First-principles data

Crystal  Symmetry  Theory  Remark  Density of states within about 0.2 eV of the Fermi level [states/eV per atom]
Au5AgGa  P4/mmm  LDA  doubtful  0.329